Formula & Symmetry & Theory & Cell volume per atom [A^3/atom] \\
\hline
SrGa2As2 & R-3m & r2SCAN+rVV10 & 24 \\
In$_{5}$MgTe$_{8}$ & C2 & r2SCAN+rVV10 & 36 \\
AgZr$_{7}$ & Fm$\bar{3}$m & r2SCAN & 22 \\
BiCmI$_{6}$ & C2 & r2SCAN+rVV10 & 44 \\